Computed values

With HSE06+D3, we obtain for a sheet of In2SeS in Pmn21 (2 layers) a cleavage energy Ecl of 0.2 J/m2.
Calculations on a substitutional oxygen impurity at the phosphorus site (O_{P}) in Cu2BaP4 in Fddd (1 out of 24) with r2SCAN yield a DOS within ~0.4 eV of EF of 0.163 states/eV per atom.
With r2SCAN+rVV10, we obtain for InNiCoSb in Pmma a V/N of 17 Å³ per atom.
Calculations on Sr2TiO3F2 in P4/nmm with r2SCAN yield a ΔHf of -3.7 eV atom⁻¹.
Calculations on CoFe2 in P-3m1 with HSE06 yield a net magnetization of 2.5 Bohr magnetons per atom.
With HSE06, we obtain for a (001) slab of Pb2SO4F2 in C2/c (4.1-Å-thick slab) a valence band maximum below the vacuum level of 7.4 eV.
Calculations on a sheet of CrSb3S8 in R-3m (1 layer) with MS0 yield a work function Φ of 5.4 eV.
Calculations on Ga7Cu2Sr3 in C2/m with r2SCAN+rVV10 yield a DOS within ~0.4 eV of EF of 0.369 states/eV per atom.
With HSE06, we obtain for the (10-10) surface of ZrRhGa in P-62m (18.7 Å film) (remark: doubtful: it includes the strain energy of another functional's geometry) a surface energy σ of 2.1 J/m2.
Calculations on Cu3Ti in Pm-3m with HSE06 yield a net magnetization of 0.6 Bohr magnetons per atom.
With BEEF-vdW, we obtain for a substitutional tantalum impurity at the copper site (Ta_{Cu}) in infinite-layer CuCaO2 (1 out of 8) (remark: doubtful: it includes the strain energy of another functional's geometry) an energy of substitution of -3.9 eV.
With PBEsol, we obtain for a (101) slab of Ni2Ba3O6 in I4/mmm (7.6-Å-thick slab) (remark: doubtful) a work function Φ of 4.0 eV.
With r2SCAN, we obtain for Rh3MnHf4 in P4/mmm a calculated Eg of 0.0 eV.
With r2SCAN+SOC, we obtain for Zn5Pd6Mg in Cmmm a DOS within ~0.4 eV of EF of 0.247 states/eV per atom.
With HSE06+D3(BJ), we obtain for a neutral Li interstitial in HfZr3Se8 in R-3m (24-atom cell, from the pure elements) (remark: doubtful: it includes the strain energy of another functional's geometry) a formation enthalpy of -1.9 eV.
With r2SCAN+rVV10, we obtain for a neutral tin-site vacancy (V_{Sn}) (next to 3 In, 4 Ni and 2 Rh) in Sn3In3Ni5Rh in Pmm2 (relative to the pure elements, supercell of 24 atoms) (remark: doubtful: it includes the strain energy of another functional's geometry) a formation enthalpy of 2.2 eV.